Simulation summary

HSE06 gives a platinum substitutional on gallium (Pt_Ga) in wurtzite gallium mononitride (charge -1, spin 1, about C3v symmetry, nucleus: Ga with 4 N at 1.91 to 1.97 Å, 3.18 Å from the atom with the most spin, mean of 6 alike) a ⁶⁹Ga nuclear quadrupole coupling eQV_zz/h of -12.6 MHz, an EFG asymmetry parameter η of 0.35, a spin-up minus spin-down electron count in the atom's Voronoi cell of 0.009 electrons, a s-projected spin magnetization within the atom's PAW sphere of -0.001 electrons, a local p-channel spin population (PAW-sphere projection) of -0.002 electrons and a d-orbital spin population in the atom's PAW sphere of 0.005 electrons.
PBEsol on HSE06 geometries gives F on O's site next to Li on Ga's site in beta-Ga2O3 [C2/m] (charge +1, spin 1, on the Ga site with 4 O at a mean 1.84 Å and the O site with 3 Ga at a mean 1.91 Å, about Cs symmetry, nucleus: Ga with 4 O at 1.83 to 1.86 Å, 3.27 Å from the atom with the most spin) (remark: the sign means little, as η is near 1) a ⁶⁹Ga nuclear quadrupole coupling eQV_zz/h of -16.2 MHz.